Task: estimate the DFT (r2SCAN) result for the (11-20) surface of Cs2O (R-3m) (10.7 Å film) (remark: doubtful: it includes the strain energy of another functional's geometry).
Answer: E_surf 0.21 J m-2